[r2SCAN meta-GGA] (111̄) Cu₄ScAl₃(SO₄)₈ surface in C2/m: surface energy γ = 0.43 J m⁻²
[r2SCAN meta-GGA] copper scandium selenide Cu₃ScSe₃ in R3̄, (101̄1) surface plane: surface energy γ = 0.42 J m⁻²